GaAs (F-43m) with Hf on 1.56% of the Ga sites (3.4×10²⁰ cm⁻³), periodic array of neutral dopants, at the undoped r2SCAN lattice, no spin-orbit coupling by TASK on r2SCAN geometries (remark: not checked against measurements) → shift of the valence band maximum on doping, referenced to the host atomic cores -0.047 eV, spectral weight retained by the valence band edge 97 %, percentage contribution of hafnium to the valence band maximum (VBM) 1.1 %, VBM exchange splitting ΔE_ex (minority − majority) 0.006 eV, CBM energy of the doped crystal relative to the pristine CBM, after alignment at the host cores 0.019 eV, remaining spectral weight at the bottom of the conduction band 96 %
R3m-phase InGaZnO₄ doped on the Ga site at Pb/(Pb + Ga) = 25 at.% (3.1×10²¹ Pb atoms/cm³), crystal with Ga and Zn in separate layers, periodic array of neutral dopants, at the undoped r2SCAN lattice, no spin-orbit coupling by HSE06 on r2SCAN geometries (remark: not checked against measurements; its carriers are neither clearly free nor bound) → shift of the valence band maximum on doping, referenced to the host atomic cores -0.006 eV, spectral weight retained by the valence band edge 91 %, percentage contribution of lead to the valence band maximum (VBM) 0.2 %
heavily doped GaAs (F-43m) with 3.12% substitution of Ga by Pb ([Pb] = 6.9×10²⁰ cm⁻³), periodic array of neutral dopants, at the undoped r2SCAN lattice, no spin-orbit coupling by LAK on r2SCAN geometries (remark: not checked against measurements; its carriers are neither clearly free nor bound) → shift of the valence band maximum on doping, referenced to the host atomic cores 0.008 eV, spectral weight retained by the valence band edge 98 %, percentage contribution of lead to the valence band maximum (VBM) 1.4 %, VBM exchange splitting ΔE_ex (minority − majority) 0.019 eV
Si₃Ge in the P-4m2 structure with 0.694% substitution of Si by N (2.5×10²⁰ cm⁻³), ordered alloy, periodic array of neutral dopants, site beside 4 Si, at the undoped r2SCAN lattice, site symmetry m, no spin-orbit coupling by LAK on r2SCAN geometries (remark: not checked against measurements) → shift of the valence band maximum on doping, referenced to the host atomic cores -0.004 eV, spectral weight retained by the valence band edge 94 %, percentage contribution of nitrogen to the valence band maximum (VBM) 0.6 %, VBM exchange splitting ΔE_ex (minority − majority) -0.010 eV, CBM energy of the doped crystal relative to the pristine CBM, after alignment at the host cores 0.007 eV, remaining spectral weight at the bottom of the conduction band 99 %
heavily doped BP (F-43m) with 1.56% substitution of B by Sn ([Sn] = 6.7×10²⁰ cm⁻³), periodic array of neutral dopants, at the undoped r2SCAN lattice, no spin-orbit coupling by r2SCAN (remark: not checked against measurements) → shift of the valence band maximum on doping, referenced to the host atomic cores 0.010 eV, spectral weight retained by the valence band edge 97 %, percentage contribution of tin to the valence band maximum (VBM) 1.8 %, CBM energy of the doped crystal relative to the pristine CBM, after alignment at the host cores -0.063 eV, remaining spectral weight at the bottom of the conduction band 97 %, projection of the CBM state onto Sn 2.8 %
MgZnO2 (Pmc21) with Si on 3.12% of the Mg sites (6.6×10²⁰ cm⁻³), ordered alloy, periodic array of neutral dopants, at the undoped r2SCAN lattice, no spin-orbit coupling by LAK on r2SCAN geometries (remark: not checked against measurements) → shift of the valence band maximum on doping, referenced to the host atomic cores -0.002 eV, spectral weight retained by the valence band edge 89 %, percentage contribution of silicon to the valence band maximum (VBM) 0.0 %, CBM energy of the doped crystal relative to the pristine CBM, after alignment at the host cores -0.105 eV, remaining spectral weight at the bottom of the conduction band 97 %, projection of the CBM state onto Si 0.8 %
AlAs:Se (F-43m, [Se] = 1.4×10²¹ cm⁻³, 6.25% of the As sublattice), periodic array of neutral dopants, at the undoped r2SCAN lattice, no spin-orbit coupling by LAK on r2SCAN geometries (remark: not checked against measurements) → shift of the valence band maximum on doping, referenced to the host atomic cores -0.114 eV, spectral weight retained by the valence band edge 96 %, percentage contribution of selenium to the valence band maximum (VBM) 2.3 %, CBM energy of the doped crystal relative to the pristine CBM, after alignment at the host cores -0.060 eV, remaining spectral weight at the bottom of the conduction band 99 %, projection of the CBM state onto Se 4.1 %
heavily doped SiGe (F-43m) with 3.12% substitution of Ge by S ([S] = 7.3×10²⁰ cm⁻³), ordered alloy, periodic array of neutral dopants, at the undoped r2SCAN lattice, site symmetry -43m, no spin-orbit coupling by r2SCAN (remark: not checked against measurements; another form is close in energy, and other methods may prefer it; its carriers are neither clearly free nor bound) → shift of the valence band maximum on doping, referenced to the host atomic cores -0.101 eV, spectral weight retained by the valence band edge 95 %, percentage contribution of sulfur to the valence band maximum (VBM) 1.6 %
2H-WS₂ (P63/mmc) with a substitutional I_S density of 7.7×10²⁰ cm⁻³ (2.08% of the S sublattice), bulk layered crystal, periodic array of neutral dopants, at the undoped r2SCAN+rVV10 lattice, no spin-orbit coupling by TASK on r2SCAN+rVV10 geometries (remark: not checked against measurements; its carriers are neither clearly free nor bound) → shift of the valence band maximum on doping, referenced to the host atomic cores -0.018 eV, spectral weight retained by the valence band edge 99 %, percentage contribution of iodine to the valence band maximum (VBM) 0.2 %, VBM exchange splitting ΔE_ex (minority − majority) 0.007 eV, CBM energy of the doped crystal relative to the pristine CBM, after alignment at the host cores -0.115 eV, remaining spectral weight at the bottom of the conduction band 87 %
Zn₂SnO₄ (P₄₁₂₂) with Cl/(Cl+O) = 1.56% (7.7×10²⁰ cm⁻³), periodic array of neutral dopants, site beside 3 Zn and 1 Sn, at the undoped r2SCAN lattice, no spin-orbit coupling by r2SCAN (remark: not checked against measurements) → shift of the valence band maximum on doping, referenced to the host atomic cores -0.025 eV, spectral weight retained by the valence band edge 96 %, percentage contribution of chlorine to the valence band maximum (VBM) 0.2 %, CBM energy of the doped crystal relative to the pristine CBM, after alignment at the host cores -0.008 eV, remaining spectral weight at the bottom of the conduction band 99 %, projection of the CBM state onto Cl 0.8 %
GaP (F-43m) with Cd on 3.12% of the Ga sites (7.7×10²⁰ cm⁻³), periodic array of neutral dopants, at the undoped r2SCAN lattice, no spin-orbit coupling by r2SCAN (remark: not checked against measurements) → shift of the valence band maximum on doping, referenced to the host atomic cores 0.126 eV, spectral weight retained by the valence band edge 91 %, percentage contribution of cadmium to the valence band maximum (VBM) 3.5 %, CBM energy of the doped crystal relative to the pristine CBM, after alignment at the host cores 0.061 eV, remaining spectral weight at the bottom of the conduction band 97 %, projection of the CBM state onto Cd 0.9 %
InAs (F-43m) with Zr on 3.12% of the In sites (5.6×10²⁰ cm⁻³), periodic array of neutral dopants, at the undoped r2SCAN+rVV10 lattice, site symmetry 222, no spin-orbit coupling by LAK on r2SCAN geometries (remark: not checked against measurements; another form is close in energy, and other methods may prefer it; dopant states pin the Fermi level, so the carrier count is an estimate) → shift of the valence band maximum on doping, referenced to the host atomic cores -0.095 eV, spectral weight retained by the valence band edge 93 %, percentage contribution of zirconium to the valence band maximum (VBM) 2.2 %, VBM exchange splitting ΔE_ex (minority − majority) 0.006 eV, CBM energy of the doped crystal relative to the pristine CBM, after alignment at the host cores 0.079 eV, remaining spectral weight at the bottom of the conduction band 95 %
AlN (space group P63mc) doped with 1.3×10²¹ cm⁻³ Y (2.78% of the Al sublattice), periodic array of neutral dopants, at the undoped r2SCAN lattice, no spin-orbit coupling by TASK on r2SCAN geometries (remark: not checked against measurements) → shift of the valence band maximum on doping, referenced to the host atomic cores -0.047 eV, spectral weight retained by the valence band edge 95 %, percentage contribution of yttrium to the valence band maximum (VBM) 2.8 %, CBM energy of the doped crystal relative to the pristine CBM, after alignment at the host cores -0.042 eV, remaining spectral weight at the bottom of the conduction band 96 %, projection of the CBM state onto Y 2.9 %
Ge (Fd-3m) with Se on 3.12% of the Ge sites (1.4×10²¹ cm⁻³), periodic array of neutral dopants, at the undoped r2SCAN lattice, no spin-orbit coupling, conduction band edge taken at L by r2SCAN (remark: not checked against measurements; its carriers are neither clearly free nor bound) → shift of the valence band maximum on doping, referenced to the host atomic cores -0.205 eV, spectral weight retained by the valence band edge 92 %, percentage contribution of selenium to the valence band maximum (VBM) 3.7 %
heavily doped ZnSe (F-43m) with 1.56% substitution of Se by Br ([Br] = 3.4×10²⁰ cm⁻³), periodic array of neutral dopants, at the undoped r2SCAN lattice, no spin-orbit coupling by r2SCAN (remark: not checked against measurements) → shift of the valence band maximum on doping, referenced to the host atomic cores -0.025 eV, spectral weight retained by the valence band edge 97 %, percentage contribution of bromine to the valence band maximum (VBM) 0.3 %, CBM energy of the doped crystal relative to the pristine CBM, after alignment at the host cores -0.040 eV, remaining spectral weight at the bottom of the conduction band 99 %, projection of the CBM state onto Br 0.6 %
Cl-doped γ-InSe (space group R3m), 2% Cl on the Se sublattice, 3.4×10²⁰ cm⁻³, bulk layered crystal, periodic array of neutral dopants, site beside 3 In (in its layer's upper half, along z), at the undoped r2SCAN+rVV10 lattice, no spin-orbit coupling by LAK on r2SCAN+rVV10 geometries (remark: not checked against measurements) → shift of the valence band maximum on doping, referenced to the host atomic cores -0.036 eV, spectral weight retained by the valence band edge 98 %, percentage contribution of chlorine to the valence band maximum (VBM) 0.3 %, CBM energy of the doped crystal relative to the pristine CBM, after alignment at the host cores -0.066 eV, remaining spectral weight at the bottom of the conduction band 96 %, projection of the CBM state onto Cl 1.2 %
GaN (space group P63mc) doped with 2.7×10²¹ cm⁻³ B (6.25% of the Ga sublattice), periodic array of neutral dopants, at the undoped r2SCAN lattice, no spin-orbit coupling by r2SCAN (remark: not checked against measurements) → shift of the valence band maximum on doping, referenced to the host atomic cores 0.038 eV, spectral weight retained by the valence band edge 94 %, percentage contribution of boron to the valence band maximum (VBM) 0.1 %, CBM energy of the doped crystal relative to the pristine CBM, after alignment at the host cores -0.104 eV, remaining spectral weight at the bottom of the conduction band 95 %, projection of the CBM state onto B 3.3 %
In₂O₃ (Ia-3) doped with antimony to 4.8×10²⁰ cm⁻³ (1.56% of the indium sites), periodic array of neutral dopants, site beside 6 O, at the undoped r2SCAN lattice, no spin-orbit coupling by TASK on r2SCAN geometries (remark: not checked against measurements) → shift of the valence band maximum on doping, referenced to the host atomic cores -0.021 eV, spectral weight retained by the valence band edge 93 %, percentage contribution of antimony to the valence band maximum (VBM) 0.0 %, CBM energy of the doped crystal relative to the pristine CBM, after alignment at the host cores -0.162 eV, remaining spectral weight at the bottom of the conduction band 95 %, projection of the CBM state onto Sb 3.8 %
HfS₂ in space group P-3m1 doped to 6.2×10²⁰ cm⁻³ with Ta on the Hf sublattice (4.17% of sites), bulk layered crystal, periodic array of neutral dopants, at the undoped r2SCAN+rVV10 lattice, site symmetry -3m, no spin-orbit coupling by LAK on r2SCAN+rVV10 geometries (remark: not checked against measurements; another form is close in energy, and other methods may prefer it) → shift of the valence band maximum on doping, referenced to the host atomic cores -0.006 eV, spectral weight retained by the valence band edge 100 %, percentage contribution of tantalum to the valence band maximum (VBM) 0.1 %, VBM exchange splitting ΔE_ex (minority − majority) 0.003 eV, CBM energy of the doped crystal relative to the pristine CBM, after alignment at the host cores -0.042 eV, remaining spectral weight at the bottom of the conduction band 70 %
heavily doped GaSb (F-43m) with 1.56% substitution of Sb by Te ([Te] = 2.7×10²⁰ cm⁻³), periodic array of neutral dopants, at the undoped r2SCAN+rVV10 lattice, no spin-orbit coupling by r2SCAN (remark: not checked against measurements) → shift of the valence band maximum on doping, referenced to the host atomic cores -0.033 eV, spectral weight retained by the valence band edge 99 %, percentage contribution of tellurium to the valence band maximum (VBM) 0.7 %, CBM energy of the doped crystal relative to the pristine CBM, after alignment at the host cores -0.060 eV, remaining spectral weight at the bottom of the conduction band 89 %, projection of the CBM state onto Te 1.8 %
InAs:Pb (F-43m, [Pb] = 1.1×10²¹ cm⁻³, 6.25% of the In sublattice), periodic array of neutral dopants, at the undoped r2SCAN+rVV10 lattice, no spin-orbit coupling by HSE06 on r2SCAN geometries (remark: not checked against measurements; its carriers are neither clearly free nor bound) → shift of the valence band maximum on doping, referenced to the host atomic cores -0.020 eV, spectral weight retained by the valence band edge 99 %, percentage contribution of lead to the valence band maximum (VBM) 1.4 %, CBM energy of the doped crystal relative to the pristine CBM, after alignment at the host cores -0.270 eV, remaining spectral weight at the bottom of the conduction band 87 %, projection of the CBM state onto Pb 7.3 %
wurtzite CdS (P63mc) with an Ga-for-Cd substitution level of 1.39%, 2.8×10²⁰ per cm³, periodic array of neutral dopants, at the undoped r2SCAN+rVV10 lattice, no spin-orbit coupling by TASK on r2SCAN geometries (remark: not checked against measurements) → shift of the valence band maximum on doping, referenced to the host atomic cores -0.024 eV, spectral weight retained by the valence band edge 98 %, percentage contribution of gallium to the valence band maximum (VBM) 0.0 %, CBM energy of the doped crystal relative to the pristine CBM, after alignment at the host cores -0.085 eV, remaining spectral weight at the bottom of the conduction band 96 %, projection of the CBM state onto Ga 3.1 %
heavily doped GaP (F-43m) with 3.12% substitution of Ga by Zn ([Zn] = 7.7×10²⁰ cm⁻³), periodic array of neutral dopants, at the undoped r2SCAN lattice, no spin-orbit coupling by TASK on r2SCAN geometries (remark: not checked against measurements) → shift of the valence band maximum on doping, referenced to the host atomic cores 0.103 eV, spectral weight retained by the valence band edge 97 %, percentage contribution of zinc to the valence band maximum (VBM) 2.3 %, CBM energy of the doped crystal relative to the pristine CBM, after alignment at the host cores 0.068 eV, remaining spectral weight at the bottom of the conduction band 99 %, projection of the CBM state onto Zn 0.7 %
silicon (space group Fd-3m) with a substitutional beryllium concentration of 1.5×10²¹ atoms/cm³ (3.12 at.%), periodic array of neutral dopants, at the undoped r2SCAN lattice, no spin-orbit coupling by TASK on r2SCAN geometries (remark: not checked against measurements) → shift of the valence band maximum on doping, referenced to the host atomic cores 0.370 eV, spectral weight retained by the valence band edge 91 %, percentage contribution of beryllium to the valence band maximum (VBM) 6.6 %, CBM energy of the doped crystal relative to the pristine CBM, after alignment at the host cores 0.204 eV, remaining spectral weight at the bottom of the conduction band 98 %, projection of the CBM state onto Be 1.1 %
cubic SrTiO3 (Pm-3m) with H on 2.08% of the O sites (1.0×10²¹ cm⁻³), periodic array of neutral dopants, at the undoped r2SCAN lattice, no spin-orbit coupling by HSE06 on r2SCAN geometries (remark: not checked against measurements) → shift of the valence band maximum on doping, referenced to the host atomic cores -0.071 eV, spectral weight retained by the valence band edge 94 %, percentage contribution of hydrogen to the valence band maximum (VBM) 0.0 %, CBM energy of the doped crystal relative to the pristine CBM, after alignment at the host cores 0.053 eV, remaining spectral weight at the bottom of the conduction band 99 %, projection of the CBM state onto H 0.0 %
InGaZnO4 (R3m) with Te on 11.1% of the In sites (1.4×10²¹ cm⁻³), crystal with Ga and Zn in separate layers, periodic array of neutral dopants, at the undoped r2SCAN lattice, site symmetry m, no spin-orbit coupling by HSE06 on r2SCAN geometries (remark: not checked against measurements; another form is close in energy, and other methods may prefer it) → shift of the valence band maximum on doping, referenced to the host atomic cores 0.018 eV, spectral weight retained by the valence band edge 99 %, percentage contribution of tellurium to the valence band maximum (VBM) 0.0 %, CBM energy of the doped crystal relative to the pristine CBM, after alignment at the host cores 0.153 eV, remaining spectral weight at the bottom of the conduction band 77 %, projection of the CBM state onto Te 7.1 %
InAlP₂ (P-4m2) with Si replacing 1.56% of the P atoms, i.e. 3.4×10²⁰ Si atoms per cm³, ordered alloy, periodic array of neutral dopants, at the undoped r2SCAN lattice, no spin-orbit coupling by LAK on r2SCAN geometries (remark: not checked against measurements) → shift of the valence band maximum on doping, referenced to the host atomic cores 0.034 eV, spectral weight retained by the valence band edge 83 %, percentage contribution of silicon to the valence band maximum (VBM) 4.0 %, VBM exchange splitting ΔE_ex (minority − majority) -0.058 eV, CBM energy of the doped crystal relative to the pristine CBM, after alignment at the host cores 0.008 eV, remaining spectral weight at the bottom of the conduction band 100 %
In₂O₃ (Ia-3) doped with molybdenum to 9.5×10²⁰ cm⁻³ (3.12% of the indium sites), periodic array of neutral dopants, site beside 6 O, at the undoped r2SCAN lattice, site symmetry -3, no spin-orbit coupling by HSE06 on r2SCAN geometries (remark: not checked against measurements; another form is close in energy, and other methods may prefer it) → shift of the valence band maximum on doping, referenced to the host atomic cores -0.022 eV, spectral weight retained by the valence band edge 92 %, percentage contribution of molybdenum to the valence band maximum (VBM) 0.2 %, VBM exchange splitting ΔE_ex (minority − majority) 0.016 eV, CBM energy of the doped crystal relative to the pristine CBM, after alignment at the host cores 0.114 eV, remaining spectral weight at the bottom of the conduction band 84 %
α-Ga2O3 (R-3c) with W on 1.56% of the Ga sites (6.5×10²⁰ cm⁻³), periodic array of neutral dopants, at the undoped r2SCAN lattice, no spin-orbit coupling by LAK on r2SCAN geometries (remark: not checked against measurements) → shift of the valence band maximum on doping, referenced to the host atomic cores -0.017 eV, spectral weight retained by the valence band edge 98 %, percentage contribution of tungsten to the valence band maximum (VBM) 0.1 %, VBM exchange splitting ΔE_ex (minority − majority) 0.005 eV, CBM energy of the doped crystal relative to the pristine CBM, after alignment at the host cores 0.044 eV, remaining spectral weight at the bottom of the conduction band 98 %
GaAlAs₂ in the P-4m2 structure with 3.12% substitution of Ga by Zn (3.4×10²⁰ cm⁻³), ordered alloy, periodic array of neutral dopants, at the undoped r2SCAN lattice, no spin-orbit coupling by TASK on r2SCAN geometries (remark: not checked against measurements) → shift of the valence band maximum on doping, referenced to the host atomic cores 0.065 eV, spectral weight retained by the valence band edge 95 %, percentage contribution of zinc to the valence band maximum (VBM) 1.9 %, CBM energy of the doped crystal relative to the pristine CBM, after alignment at the host cores 0.048 eV, remaining spectral weight at the bottom of the conduction band 98 %, projection of the CBM state onto Zn 0.3 %
Zn₂SnO₄ (P₄₁₂₂) with W/(W+Sn) = 6.25% (7.7×10²⁰ cm⁻³), periodic array of neutral dopants, at the undoped r2SCAN lattice, no spin-orbit coupling by LAK on r2SCAN geometries (remark: not checked against measurements; dopant states pin the Fermi level, so the carrier count is an estimate) → shift of the valence band maximum on doping, referenced to the host atomic cores -0.032 eV, spectral weight retained by the valence band edge 96 %, percentage contribution of tungsten to the valence band maximum (VBM) 0.0 %, VBM exchange splitting ΔE_ex (minority − majority) 0.003 eV, CBM energy of the doped crystal relative to the pristine CBM, after alignment at the host cores 0.035 eV, remaining spectral weight at the bottom of the conduction band 98 %
Si3Ge (P-4m2) with Ga on 0.521% of the Si sites (1.9×10²⁰ cm⁻³), ordered alloy, periodic array of neutral dopants, site beside 2 Si and 2 Ge, at the undoped r2SCAN lattice, site symmetry mm2, no spin-orbit coupling by LAK on r2SCAN geometries (remark: not checked against measurements; another form is close in energy, and other methods may prefer it) → shift of the valence band maximum on doping, referenced to the host atomic cores 0.054 eV, spectral weight retained by the valence band edge 90 %, percentage contribution of gallium to the valence band maximum (VBM) 2.3 %, CBM energy of the doped crystal relative to the pristine CBM, after alignment at the host cores 0.015 eV, remaining spectral weight at the bottom of the conduction band 99 %, projection of the CBM state onto Ga 0.2 %